Ti6ZnTe2 [P-62m] by SG4 → volume per atom 17.4 Å3/atom
RaSrSTe [R3m], +3% uniaxial strain along [0001], other dimensions held by r²SCAN+rVV10 → E_strain 6.315 meV atom⁻¹, tension-positive uniaxial stress 1.849 GPa